Within CCSD(T)//ωB97X-D3(BJ), the gas-phase ion-pair formation e⁻ + Hf(OEt) → Hf⁺ + OEt⁻ + e⁻ (remark: not checked against measurements; an atom's spin-orbit lowering may be too small) is found to have a thermodynamic threshold energy at 0 K of 10.11 eV.

Within ωB97M-V//ωB97X-D3(BJ), the gas-phase dissociative ionization e⁻ + SiHF3 → SiF3 + H⁺ + 2 e⁻ (remark: not checked against measurements) is found to have a thermodynamic threshold energy at 0 K of 17.73 eV.

Within ωB97M-V//ωB97X-D3(BJ), the gas-phase dissociative electron attachment e⁻ + Si(OMe)3(OCH2CF3) → Si(OMe)3 + OCH2CF3⁻ (remark: not checked against measurements) is found to have a thermodynamic threshold energy at 0 K of 3.02 eV.

Within B2GP-PLYP-D3(BJ)//ωB97X-D3(BJ), the gas-phase DEA reaction AlOBr + e⁻ → AlBr⁻ + O (remark: not checked against measurements) is found to have a thermodynamic threshold energy at 0 K of 4.18 eV.

Within r2SCAN-D4//ωB97X-D3(BJ), the gas-phase dissociative ionization e⁻ + NiH(dmap) → NiH⁺ + dmap + 2 e⁻ (dmap: 1-dimethylamino-2-propoxo) (remark: not checked against measurements) is found to have a thermodynamic threshold energy at 0 K of 12.29 eV.

Within PBE0-D3(BJ)//ωB97X-D3(BJ), the gas-phase dissociative electron attachment e⁻ + Rh(acac)3 → Rh(acac)2 + acac⁻ (acac: acetylacetonato) (remark: not checked against measurements) is found to have a thermodynamic threshold energy at 0 K of 0.17 eV.

the gas-phase dissociative electron attachment e⁻ + PCl2(OEt) → PCl2⁻ + OEt was studied in ωB97M-V//ωB97X-D3(BJ) (remark: not checked against measurements; a structure keeps a stray imaginary mode), where its thermodynamic threshold energy at 0 K equals 2.12 eV.

the gas-phase ion-pair formation e⁻ + PCl2Br → PCl2⁺ + Br⁻ + e⁻ was studied in ωB97M-V//ωB97X-D3(BJ) (remark: not checked against measurements), where its thermodynamic threshold energy at 0 K equals 7.84 eV.

the gas-phase dissociative electron attachment e⁻ + Ga(EtCp)Me2 → Ga(EtCp)Me + CH3⁻ was studied in PBE0-D3(BJ)//ωB97X-D3(BJ) (remark: not checked against measurements), where its thermodynamic threshold energy at 0 K equals 3.14 eV.

the gas-phase dissociative ionization e⁻ + Me2NNH2 → (CH3)2NNH + H⁺ + 2 e⁻ (parent molecule: 1,1-dimethylhydrazine) was studied in B2GP-PLYP-D3(BJ)//ωB97X-D3(BJ) (remark: this method's mean absolute error is over its lab check's limit), where its thermodynamic threshold energy at 0 K equals 16.87 eV.

the dissociative attachment process e + MoCl(CO)5 → Cl⁻ + Mo(CO)5 in the gas phase was studied in ωB97M-V//ωB97X-D3(BJ) (remark: not checked against measurements), where its thermodynamic threshold energy at 0 K equals -0.76 eV.

the gas-phase dissociative electron attachment e⁻ + SiH2MeCl → SiH2Cl + CH3⁻ was studied in B2GP-PLYP-D3(BJ)//ωB97X-D3(BJ) (remark: not checked against measurements), where its thermodynamic threshold energy at 0 K equals 3.85 eV.

the gas-phase dissociative ionization e⁻ + GeMe3(OAc) → GeMe3 + OAc⁺ (rearranged) + 2 e⁻ was studied in ωB97M-V//ωB97X-D3(BJ) (remark: not checked against measurements), where its thermodynamic threshold energy at 0 K equals 12.12 eV.

the gas-phase dissociative ionization e⁻ + Et2S2 → CH3CHSSCH2CH3 + H⁺ + 2 e⁻ (parent molecule: diethyl disulfide) was studied in r2SCAN-D4//ωB97X-D3(BJ) (remark: not checked against measurements), where its thermodynamic threshold energy at 0 K equals 17.33 eV.

the gas-phase dissociative electron attachment e⁻ + C2H3F → CHF + CH2⁻ (parent molecule: fluoroethylene) was studied in CCSD(T)//ωB97X-D3(BJ) (remark: not checked against measurements), where its thermodynamic threshold energy at 0 K equals 6.26 eV.

the gas-phase dissociative electron attachment e⁻ + TiCl(NH2)2 → Ti(NH2)2 + Cl⁻ was studied in PBE0-D3(BJ)//ωB97X-D3(BJ) (remark: not checked against measurements), where its thermodynamic threshold energy at 0 K equals 1.48 eV.